PBE0-D3(BJ)/SMD//B3LYP-D4 predicts that aqueous-phase Ti–N bond scission by F⁻ in the model cluster TiF3-NHTi(OH)3 for the oxidised surface of titanium nitride (3 additional explicit H₂O, etchant at 1 mol L⁻¹, path starting with binding of the new group at the metal center) (remark: this method missed its lab check; the change with temperature is unreliable; the metal has fewer neighbors than in many solids, so may react far more easily than its film; the metal may hold too few waters; ωB97M-V's barriers on metals are below measured ones; forms with a further bridge, which can be much lower, were left out) has a log₁₀(k_TST/s⁻¹) per bond (80 °C, [etchant] = 1 M) of 9.4.